Within optB86b-vdW, orthorhombic Cs2K3ClI4 in Immm (remark: doubtful: it includes the strain energy of another functional's geometry) is found to have a ΔE_mix vs. Immm Cs5ClI4 and Immm K5ClI4 of 15.10 meV per atom. Within MS2, cubic Na2CdZnF6 in Fm-3m is found to have a volume of 14.6 A^3/atom. Within vdW-DF-cx, orthorhombic ZrGeO4 in Cmmm is found to have a CBM effective mass of 0.34 mₑ. Within r²SCAN, cubic HfPtCuIn in F-43m is found to have a volume of 16.9 A^3/atom. Within r²SCAN, tetragonal Cd2SnSiSb4 in I-4 is found to have a calculated energy band gap of 0.24 eV. Within N12, Cu2SnSiO6 in Pmm2 (+2.25% shear strain between [100] and [010]) (remark: not the ground state) is found to have a maximum site-projected spin moment of 0.578 μ_B, an E_strain of 0.417 meV per atom and a shearing stress of 0.429 GPa. orthorhombic AlSn3Cu2 in Fmm2 was studied in r²SCAN, where its ΔEf equals 0.14 eV per atom. Within GGA-PBEsol, monoclinic YCuTe2 in Cm is found to have a volume of 27.0 A^3/atom. Within HISS, tetragonal NaIn3P2Te2 in P-4m2 (-2% biaxial strain in the (001) plane) is found to have a calculated lowest direct band-gap energy E_dir of 1.634 eV, an E_strain of 5.622 meV per atom and a ⟨σ∥⟩ (tension positive) of -1.499 GPa. Within HSE, rhombohedral AlGaSb2 in R3m (1 + 1 superlattice) is found to have a calculated energy band gap of 0.98 eV. Within r2SCAN+rVV10, trigonal ZrMn2O6 in P-31m (at 5 GPa) (remark: not the ground state) is found to have a magnetization M of 0.67 μ_B/atom. trigonal Sn2SSeTe2 in P3m1 was studied in HSE06+D3(BJ), where its B0 equals 41 GPa. GeSi8C in R3m (at 4 GPa) was studied in HSE, where its calculated energy band gap equals 0.00 eV. Within GGA-PBEsol, orthorhombic Mg2ZrGeN4 in Pmn21 is found to have a B0 of 138 GPa. Within Stillinger-Weber (force field), monoclinic CdHgSTe in Cm (+2.4% shear strain between [010] and [001]) is found to have an E_strain of 1.233 meV per atom and a shearing stress of 0.565 GPa. tetragonal Sr4Ti3O10 in I4/mmm (+1.6% biaxial strain in the (110) plane) was studied in r²SCAN, where its cell length a equals 3.918 Å, its c equals 28.59 Å, its mass per unit volume equals 4.950 g/cm³, its average nearest-neighbor distance ⟨dNN⟩ equals 2.124 Å, its shortest O nearest-neighbour distance equals 1.959 Å and its largest O–ligand distance in the first coordination shell equals 2.018 Å. Measurements on unstrained Sr4Ti3O10 (Ruddlesden-Popper, I4/mmm) find a = 3.9, c = 28.1 Å.